First-principles data

| compound | symmetry | method | remark | excess enthalpy over a mechanical mixture of Cm Ga4AlAs4Sb and Cm Ga4AlP4Sb [meV atom⁻¹] |
|---|---|---|---|---|
| Ga4AlAs2P2Sb | Cm | RPBE | doubtful: it includes the strain energy of another functional's geometry | 2.483 |